Crystal & Symmetry & Theory & Result \\
\hline
Zr2AlSe & Cmcm & r2SCAN & resistivity–mean free path product along the worst axis 113 ×10⁻¹⁶ Ω m² \\
Au1 Bi1 Ca4 & P2$_1$/m & r2SCAN & resistivity–mean free path product along the worst axis 75.9 ×10⁻¹⁶ Ω m² \\
ZrSi2-type HfSi$_2$ & - & r2SCAN & resistivity–mean free path product along the worst axis 40.2 ×10⁻¹⁶ Ω m² \\
La2CuGa3 & Pmm2 & r2SCAN & resistivity–mean free path product along the worst axis 25.8 ×10⁻¹⁶ Ω m² \\
Ir2 Pt1 Zn4 & Cmmm & r2SCAN & resistivity–mean free path product along the worst axis 21.7 ×10⁻¹⁶ Ω m² \\
Ga1 Sc2 Zn5 & Cmcm & r2SCAN & resistivity–mean free path product along the worst axis 21.7 ×10⁻¹⁶ Ω m² \\
Al1 Fe3 Ni6 & P2$_1$/m & r2SCAN & resistivity–mean free path product along the worst axis 17.0 ×10⁻¹⁶ Ω m²; current spin polarization 78 % \\
Al4 Ga2 La1 Rh1 & P4/mmm & r2SCAN & resistivity–mean free path product along the worst axis 23.5 ×10⁻¹⁶ Ω m² \\
Al1 Mn2 V6 & C2/m & r2SCAN & resistivity–mean free path product along the worst axis 34.0 ×10⁻¹⁶ Ω m² \\
Bi1 Sn3 & P4/mmm & r2SCAN+rVV10 & resistivity–mean free path product along the worst axis 9.07 ×10⁻¹⁶ Ω m² \\
Ag7 Mg2 Sn2 & C2/m & r2SCAN & resistivity–mean free path product along the worst axis 20.4 ×10⁻¹⁶ Ω m² \\
Ge2 Mn1 Rh1 Sr1 & I$\bar{4}$m2 & r2SCAN & resistivity–mean free path product along the worst axis 52.1 ×10⁻¹⁶ Ω m² \\